Simulation summary

(101)-oriented alpha-cristobalite SiO2 with 4.9 Q3 Si-OH surface sites per nm², band of the Si-O stretch of O bonded to Hf and Si (mixed with the Hf-O stretch of O bonded to Hf and Si; one mode per cell) at the reacting site before the step O-HfBr3* + H → O-HfBr2* + HBr (earlier: HfBr4 binds at O-H and loses Br as HBr), supercell cross-section 1.6 nm² by rev-vdW-DF2 (remark: not checked against measurements) => per-cell infrared absorption intensity for light polarized normal to the surface 380 km/mol
Si(110) with adsorbed H covering the rest of the surface, band of the Si-Si stretch of SiH3 bonded to Si (mixed with the Ge-Si stretch of SiH2 bonded to Ge and Si; one mode per cell) at the reacting site after the step Si2H6(g) → Si2H5* + H* (at two bonded surface atoms (bare Si and bare Ge)), supercell cross-section 1.3 nm² by GGA-PBEsol (remark: not checked against measurements; the product may have lower forms) => per-cell infrared absorption intensity for light polarized normal to the surface 2.5 km/mol